Q: What does DFT-LDA give for A15 Cr₃Pt?
A: The ΔHf is -0.02 eV/atom.

Task: estimate the r²SCAN+rVV10 result for RhNi7 (Fm-3m).
Answer: ΔHf 0.02 eV/atom

Q: What does GGA-PBEsol give for Zr₃TiS (Pm-3m, #221)?
A: The ΔHf is -0.42 eV/atom.

Q: What does PET-OMat-S (machine-learned potential) give for FePtCo₁₄ (Amm2, #38)?
A: The ΔHf is -0.01 eV/atom.

Task: estimate the rVV10 result for La₂S₂Se (R-3m, #166) (remark: doubtful: it includes the strain energy of another functional's geometry).
Answer: ΔHf -2.11 eV/atom

Task: estimate the r²SCAN result for Cu2OCl2 (Fddd).
Answer: ΔHf -0.68 eV/atom
As measured, it has a formation enthalpy of -90 kcal/mol, or -0.781 eV/atom (single crystal, 298 K).

Task: estimate the SevenNet-0 (machine-learned potential) result for Al₂AgCu₄ (R3m, #160).
Answer: ΔHf -0.03 eV/atom

Task: estimate the r²SCAN+D3(BJ) result for Nb₅Se₂ (I4/mmm, #139).
Answer: ΔHf -0.53 eV/atom

Task: estimate the GGA-PBEsol result for Ba₂Mg₄GaSn₃ (P-4m2, #115).
Answer: ΔHf -0.49 eV/atom

Task: estimate the r²SCAN result for La4SnPbGe4 (P4/m).
Answer: ΔHf -0.87 eV/atom

Q: What does r²SCAN+rVV10 give for VMo₂TaTe₈ (P3m1, #156)?
A: The ΔHf is -0.35 eV/atom.

Q: What does rev-vdW-DF2 give for Al₄S₂Se₃Te (Pm, #6)?
A: The ΔHf is -0.84 eV/atom.